Crystal, Space group, System, Method, Remark, Result
Sr4SiTeSe, Cc, (010) face, the study of adsorption in HSE06+D4 (starting from r2SCAN+rVV10's structures), -, H adsorption energy (HSE06+D4) -0.49 eV
W5Mg3LiNaN10, Pm, (001) face, the study of adsorption in HSE06+D4 (starting from r2SCAN's structures), on one of two sides that nearly tie, H adsorption energy (HSE06+D4) -1.30 eV; Cl adsorption energy (HSE06+D4) -1.30 eV; HSE06-D4 adsorption energy of H relative to that of Cl -0.01 eV
Sn3Ni, Cmce, (100) face, the study of adsorption in HSE06+D4 (starting from r2SCAN's structures), -, H adsorption energy (HSE06+D4) 0.24 eV
Pt8PTe7, R3m, (0001) face, the study of adsorption in HSE06+D4 (starting from r2SCAN's structures), -, H adsorption energy (HSE06+D4) -0.35 eV
Hf3C2P2, P-3m1, (0001) face, the study of adsorption in HSE06+D4 (starting from r2SCAN's structures), -, H adsorption energy (HSE06+D4) -0.46 eV
GaMo5, P-3m1, (11-20) face, the study of adsorption in HSE06+D4 (starting from r2SCAN's structures), -, H adsorption energy (HSE06+D4) -1.11 eV; N adsorption energy (HSE06+D4) -2.68 eV; HSE06-D4 adsorption energy of H relative to that of N 1.57 eV
MnKS2, C2/c, "(010) face, slab: large", the study of adsorption in HSE06+D4 (starting from r2SCAN's structures), -, H adsorption energy (HSE06+D4) -0.29 eV
WHf2C3, P6_3/mmc, (10-10) face, the study of adsorption in HSE06+D4 (starting from r2SCAN's structures), -, H adsorption energy (HSE06+D4) -1.05 eV; N adsorption energy (HSE06+D4) -1.37 eV; HSE06-D4 adsorption energy of H relative to that of N 0.32 eV
VBa2S4, Pnma, "(001) face, slab: large", the study of adsorption in HSE06+D4 (starting from r2SCAN's structures), -, H adsorption energy (HSE06+D4) -0.14 eV
Al2BeSiAs4, I-42m, "(102) face, slab: large", the study of adsorption in HSE06+D4 (starting from r2SCAN's structures), -, H adsorption energy (HSE06+D4) -0.25 eV
Pd4Sb, I4/m, (121) surface, the study of adsorption in HSE06+D4 (starting from r2SCAN's structures), -, H adsorption energy (HSE06+D4) -0.78 eV; S adsorption energy (HSE06+D4) -1.41 eV; HSE06-D4 adsorption energy of H relative to that of S 0.62 eV
Zn2BeSi3As6, Fdd2, "(100) face, slab: large", the study of adsorption in HSE06+D4 (starting from r2SCAN's structures), -, H adsorption energy (HSE06+D4) -0.22 eV
TcBa4O6, R-3c, "(11-20) face, slab: large", the study of adsorption in HSE06+D4 (starting from r2SCAN's structures), -, H adsorption energy (HSE06+D4) 0.04 eV
Sn5Ni2, I4/mmm, (001) face, the study of adsorption in HSE06+D4 (starting from r2SCAN's structures), -, H adsorption energy (HSE06+D4) 0.45 eV
YTh2CN2, P-3m1, (01-12) surface, the study of adsorption in HSE06+D4 (starting from r2SCAN's structures), -, H adsorption energy (HSE06+D4) -0.65 eV; N adsorption energy (HSE06+D4) -1.77 eV; HSE06-D4 adsorption energy of H relative to that of N 1.12 eV
Ga2MgSiP4, I-42m, "(102) face, slab: large", the study of adsorption in HSE06+D4 (starting from r2SCAN's structures), -, H adsorption energy (HSE06+D4) -0.22 eV
SnZr3, Cmcm, (010) face, the study of adsorption in HSE06+D4 (starting from r2SCAN's structures), -, H adsorption energy (HSE06+D4) -0.34 eV
Sr5N3, C2/m, (100) face, the study of adsorption in HSE06+D4 (starting from r2SCAN+rVV10's structures), -, H adsorption energy (HSE06+D4) -1.54 eV
brannerite Ti2CeO6, -, (20-1) face, the study of adsorption in HSE06+D4 (starting from r2SCAN's structures), -, H adsorption energy (HSE06+D4) -1.31 eV
IrBiSe, P2_13, (100) face, the study of adsorption in HSE06+D4 (starting from r2SCAN+rVV10's structures), at this coverage, H adsorption energy (HSE06+D4) -0.63 eV
W5Mg3Na2N10, R3m, (0001) face, the study of adsorption in HSE06+D4 (starting from r2SCAN's structures), on one of two sides that nearly tie, H adsorption energy (HSE06+D4) -1.71 eV; HSE06-D4 adsorption energy of H relative to that of Cl -0.18 eV
Ti3C2N, P-3m1, (10-12) surface, the study of adsorption in HSE06+D4 (starting from r2SCAN's structures), -, H adsorption energy (HSE06+D4) -0.26 eV; Cl adsorption energy (HSE06+D4) -0.97 eV; HSE06-D4 adsorption energy of H relative to that of Cl 0.70 eV
Nb2MoBC2, Cmcm, (010) surface, the study of adsorption in HSE06+D4 (starting from r2SCAN's structures), -, H adsorption energy (HSE06+D4) 0.06 eV
In2Ni3Sb, P-6m2, (0001) face, the study of adsorption in HSE06+D4 (starting from r2SCAN's structures), -, H adsorption energy (HSE06+D4) -1.07 eV; S adsorption energy (HSE06+D4) -2.28 eV; HSE06-D4 adsorption energy of H relative to that of S 1.21 eV